Simulation summary

- epsilon-Bi<sub>2</sub>O<sub>3</sub>, under biaxial strain of +0.5% in the (100) plane: CHGNet 0.3.0 (machine-learned potential) energy difference ΔE with respect to the unstrained lattice 0.121 meV/atom, mean in-plane normal stress in the tension-positive convention 0.225 GPa